- otherwise clean Si(001)-(2×1) surface, reaction PH* → P* + H* (decomposition of an adsorbed fragment; the group's H moves to a surface Si atom that is two bonds from its site) bridging the two atoms of one dimer (Si and Si), 2.36 nm² surface cell: RPBE//r²SCAN+rVV10 (remark: not checked against measurements; the path was followed in a higher electronic state) net energy change on reaction, ΔE 0.11 eV
- (CH3)3CNH(ads) → (CH3)3CN(ads) + H(ads) on the Mo(321) surface: r²SCAN+rVV10//rev-vdW-DF2 (remark: not checked against measurements) reaction energy with each species adsorbed separately -0.65 eV
- bare Ru(0001), reaction AlCl3 → AlCl2* + Cl* at a full inhibitor layer of aniline (bound by aniline → C6H6N* + ½ H2; 1.9 per nm²), 1.57 nm² cell: rev-vdW-DF2//r²SCAN+rVV10 (remark: not checked against measurements) final-state energy with products adsorbed, relative to reactants at infinite separation -3.38 eV
- surface reaction cyclo[C(CH2CH3)(O)CHCHCHCH](a) → CH3CH2C(O)CHCHCHCH(a) on the Ir(111) facet: r²SCAN+rVV10//rev-vdW-DF2 (remark: not checked against measurements) reaction energy with each species adsorbed separately -0.29 eV
- SiO2(101) (α-cristobalite, NH2 coverage 4.9 nm⁻²), reaction aniline → NHPh* + H* (by N-H scission, opening one of the surface's Si-O bonds), 1.63 nm² supercell: ωB97M-V//r²SCAN+rVV10 (remark: not checked against measurements; the slab has a lower form; the surface is metastable, as it has a lower form) final-state energy with products adsorbed, relative to reactants at infinite separation 0.78 eV
- CH2NH* dissociation into CH2N* and H* on the Si-terminated C49-TiSi2(021) surface (a < c < b): optB88-vdW//rev-vdW-DF2 (remark: not checked against measurements; the surface itself rearranges) reaction energy with each species adsorbed separately -0.24 eV
- dissociation of adsorbed Rh(CH3C(O)CHC(CH2)O)(C2H4)2 into adsorbed Rh(C2H4)2 and adsorbed CH3C(O)CHC(CH2)O on Rh(111): rev-vdW-DF2 (remark: this method puts whole depositions too far uphill) reaction energy with each species adsorbed separately 0.05 eV
- the reaction (Cp)* + O* → cyclo[CCHCHCHCH]* + OH* on W(110): RPBE//rev-vdW-DF2 (remark: not checked against measurements) reaction energy with each species adsorbed separately 1.02 eV